Computed values

r2SCAN+rVV10 run on a free-standing (101) film of 6 cation layers cut from anatase (I41/amd) TiO2, 2×1 cell, bare, doped with 2 Sc for Ti and 1 O vacancy per 39 Å² cell, dopants in the middle layers (remark: not checked against measurements) finished: solution energy (taking up bixbyite Sc2O3 and giving off rutile TiO2) = 0.995 eV per Sc, size of the change in the vacuum-level discontinuity caused by doping = 0.26 eV